At the DFT-PBEsol level, the (010) face of Ru$_3$TaTi$_2$ (space group Cmmm, orthorhombic) (slab thickness = 13.0 Å) shows a work function of 4.6 eV.

According to WC, the (11$\bar{2}$0) face of Zn$_2$Hg$_2$SeTe$_3$ (space group P3m1, trigonal) (slab thickness = 8.7 Å) has an electron affinity of 4.1 eV.

According to BEEF-vdW, a neutral In self-interstitial in In$_4$Au$_3$Sb$_2$ (space group P3m1, trigonal) (supercell size: 36 atoms, reference: pure elements) (remark: doubtful: it includes the strain energy of another functional's geometry) has a defect formation energy of 1.9 eV.

According to DFT-r2SCAN, In$_2$Ir (space group I4/mcm, tetragonal) has a volume of 20 Å³ per atom.

At the MS-PBEl level, a neutral Ru-on-Ta antisite defect in Ru$_3$Ta$_2$La (space group P4/mmm, tetragonal) (periodic cell with 24 atoms) shows a density of states within about 0.4 eV of the Fermi level of 0.696 states/eV per atom.

According to DFT-PBEsol, the (100) face of Mg$_2$BaO$_3$ (space group Immm, orthorhombic) (slab thickness = 7.1 Å) has a surface energy of 1.2 J/m².

According to DFT-PBEsol, Li on the Zn site in ZnMg$_2$BN$_3$ (space group P6$_3$/mmc, hexagonal) (1-in-6 replacement) (remark: doubtful) has a net spin moment of the cell of 0.200 μB and a largest spin moment on one atom of 0.045 μB.

At the DFT-PBEsol level, a neutral As monovacancy (site 2 of 4) in Pd$_4$MgAs$_2$ (space group P1, triclinic) (periodic cell with 28 atoms) shows a density of states within about 0.4 eV of the Fermi level of 0.416 states/eV per atom.

According to DFT (LDA), the (11$\bar{2}$0) face of AgAu (space group P$\bar{6}$m2, hexagonal) (slab thickness = 8.6 Å) has a work function of 5.0 eV.

At the MS-B86bl level, the (110) surface of Ni2CuSb (space group Fm-3m) (8.3 Å film) shows a work function of 4.5 eV.

At the optB88-vdW level, the (010) face of Al$_3$Ga$_4$Ag (space group C2/m, monoclinic) (slab thickness = 4.3 Å) shows a work function of 4.3 eV.

According to WC, the (11$\bar{2}$0) face of AgPdLa$_2$Ge$_2$ (space group P$\bar{6}$m2, hexagonal) (slab thickness = 4.4 Å) has a density of states within about 0.2 eV of the Fermi level of 1.073 states/eV per atom.